Calculated properties

amorphous InGaZnO4, Zn atom (neighbours O at 1.86, 2.01, 2.03 and 2.12 Å; nearest metal Ga at 2.77 Å), defect-free, quenched sample 1
functional: LAK ΔSCF on r²SCAN geometries
remark: not checked against measurements; a learned potential made the glass
E_B(Zn 2p) − ⟨E_B(Zn 2p, defect-free film)⟩: 0.65 eV